Simulation summary

NiCu3Al4 (P4/mmm), (110) biaxial strain, ε = -0.75% | PBE | N(E) within ~0.2 eV of E_F: 0.221 states/eV per atom